First-principles data

HISS gives the (100) surface of RbLiBr2 (Immm) (10.7 Å film) a theoretical direct gap Eg,dir of 5.524 eV.
In experiments on CoNi (Fm-3m), the ordered moment is 1.8 μB (for Co, neutron diffraction). r²SCAN predicts that intermetallic CoNi (C2/m, #12) has a D(E) averaged from about 0.2 eV below to about 0.2 eV above EF of 0.880 states/eV per atom, a mean carrier speed at the Fermi energy of 3.318 10⁵ m/s, an electron spin polarization in an energy window around EF of -71.67 % and a maximum local spin moment of 1.888 μB.
GGA-PBEsol predicts that the (001) facet of intermetallic Pt2Ni (I41/amd, #141) (film 11.4 angstroms in thickness) has a specific surface energy of 2.6 J m-2.
rMS-RPBEl predicts that intermetallic MoMnFeAl (F-43m, #216) has a D(E) averaged from about 0.2 eV below to about 0.2 eV above EF of 0.287 states/eV per atom and a mean carrier speed at the Fermi energy of 2.024 10⁵ m/s.